Calculated properties

KCuCl2 (#166), +1% biaxial strain in the (0001) plane by WC -> volume 35.4 Å³ per atom
SrCaBr2 (R-3m) by vdW-DF3-opt2 -> volume 38.1 Å³ per atom